DFT results

α-molybdenum diboride in P6/mmm, -1% uniaxial strain along [1-100]
functional: DFT-LDA
average DOS within approximately ±0.2 eV of the Fermi level: 0.469 states/eV per atom
Fermi velocity averaged over the Fermi surface: 6.712 10⁵ m/s
strain energy Es: 1.376 meV/atom
applied uniaxial stress (σ > 0 for tension): -5.254 GPa

tetragonal intermetallic V8Au in I4/mmm, +2% uniaxial strain along [001]
functional: DFT-LDA
average DOS within approximately ±0.2 eV of the Fermi level: 1.032 states/eV per atom